Computed values

We ran PBE0-D3(BJ) on r2SCAN+rVV10 geometries on the reaction Si-O + NH3 → Si-NH2 + H-O of one molecule with one Si-O bond in amorphous Hf2Si2O5N2 (at one 1.65 Å bond picked as typical, with the attacked Si bonded to 2 O and 2 N, and the leaving O to 1 Si and 2 Hf at angles of 85° and 133° to the bond) (remark: barely checked against measurements; a learned potential made the glass; other bonds change too; probably about 0.2 eV too low, to judge by coupled cluster on molecules; the search is unsure in glasses with a metal; the highest of 2 saddles; includes a lasting rearrangement of the glass; a higher saddle may lie on the way) and found that its transition state energy E_TS (referenced to the free gas and pristine glass) is 2.66 eV. We ran ωB97M-V//r2SCAN+rVV10 on the reaction O-H* + Co(acac)2 → O-Co(acac)* + Hacac (first ligand exchange) on alpha-cristobalite SiO2 (101) surface, single silanol coverage 4.9 /nm² (1.63 nm² slab cell) (remark: r2SCAN+rVV10 missed its lab check on barriers; a structure isn't fully relaxed) and found that its E_TS relative to separated reactants is -0.99 eV. When the reaction Hf-O + NH3 → Hf-NH2 + H-O of one molecule with one Hf-O bond in a-HfAl2O5 (one representative scissile bond (2.12 Å), attacked Hf centre bound to 6 O, leaving-group O bound to 2 Al and 1 Hf at 117° and 132° to the scissile bond) is calculated with rev-vdW-DF2 on r2SCAN+rVV10 geometries (remark: barely checked against measurements; a learned potential made the glass; other bonds change too; probably about 0.2 eV too low, to judge by coupled cluster on molecules; the search is unsure in glasses with a metal; the attacked bond doesn't fully break), the transition state energy E_TS (referenced to the free gas and pristine glass) is 2.65 eV. We ran r2SCAN on r2SCAN+rVV10 geometries on the reaction Si-O + CH3OH → Si-OCH3 + H-O of one molecule with one Si-O bond in amorphous Si28B6P4O75 (BPSG, 3 B : 2 P : 14 Si) (minimum over the sampled bonds of this type) (remark: barely checked against measurements; the glass is a bond-switching model; probably about 0.2 eV too low, to judge by coupled cluster on molecules; includes a lasting rearrangement of the glass; a higher saddle may lie on the way) and found that its transition state energy E_TS (referenced to the free gas and pristine glass) is 0.44 eV. When the reaction In-O + H2 → In-H + H-O of one molecule with one In-O bond in a-InGaZnO4 (single representative site, r(In–O) = 2.19 Å, 6 O on the attacked In, 4 In on the leaving O, angles to the bond 108°/112°/139°) is calculated with PBE0-D3(BJ) on r2SCAN+rVV10 geometries (remark: barely checked against measurements; a learned potential made the glass; other bonds change too; probably about 0.2 eV too low, to judge by coupled cluster on molecules; the search is unsure in glasses with a metal; reducing the cations instead may be far more favourable), the transition state energy E_TS (referenced to the free gas and pristine glass) is 1.63 eV and the E_TS − E(lowest state of the molecule beside the bond) is 0.97 eV. We ran PBE0-D3(BJ) on r2SCAN+rVV10 geometries on the reaction Zr-O + H2 → Zr-H + H-O of one molecule with one Zr-O bond in a-Zr2Al2O7 (one site picked for a low TS, d(Zr–O) = 2.12 Å, CN(attacked Zr) = 6 O, CN(leaving O) = 2 Al + 1 Zr, angles to the bond at O = 108°, 130°) (remark: barely checked against measurements; a learned potential made the glass; probably about 0.2 eV too low, to judge by coupled cluster on molecules; the search is unsure in glasses with a metal; the attacked bond doesn't fully break) and found that its transition state energy E_TS (referenced to the free gas and pristine glass) is 1.09 eV and its E_TS − E(lowest state of the molecule beside the bond) is 0.82 eV. We ran rev-vdW-DF2//r2SCAN+rVV10 on the reaction NH2* + MeOH → OMe* + NH3 (surface group's replacement) on amorphous Si2N2O with 1.7 NH2, 3.4 OH and 3.4 NH per nm² (periodic cell with a 1.18 nm² cross section) (remark: not checked against measurements; its edge-sharing tetrahedra may be unusually reactive; one patch of a glass that a learned potential made) and found that its TS energy relative to isolated reactants is 0.31 eV and its activation energy of the back reaction from an intermediate is 1.15 eV. We ran PBE0-D3(BJ) on r2SCAN+rVV10 geometries on the reaction Si-O + HBr → Si-Br + H-O of one molecule with one Si-O bond in a-Si4O5N2 (average of 3 typical bonds) (remark: barely checked against measurements; a learned potential made the glass; probably about 0.2 eV too low, to judge by coupled cluster on molecules; at some sites the attacked bond doesn't fully break) and found that its transition state energy E_TS (referenced to the free gas and pristine glass) is 2.14 eV and its E_TS − E(lowest state of the molecule beside the bond) is 0.82 eV.